Crystal & Space group & System & Functional & Result \\
\hline
Sc$_5$Ni$_4$Si$_6$(013) & Immm & no spin & DFT-r2SCAN & E$_{vac}$ − E$_F$ 3.66 eV \\
RbIrS$_2$ & R-3m & - & DFT-r2SCAN & mean atomic volume 21.1 Å3/atom \\
Mg$_2$ScTaO$_6$ & R3 & - & DFT-r2SCAN & formation enthalpy -3.27 eV per atom \\
La$_3$ZnO & Imma & - & DFT-r2SCAN & net spin moment 0.00 μB per atom \\